First-principles data

Formula & Symmetry & System & Method & Result \\
\hline
rhombohedral CsGeBr3 & R3m & Bi substituting for Ge, 1 in 7 & PET-OMat-S (machine-learned potential) & substitution energy 0.6 eV \\
Ru$_{2}$WN$_{3}$ & P3m1 & - & GGA-PBEsol & unit-cell edge length a 2.812 Å; unit-cell parameter c 19.20 Å \\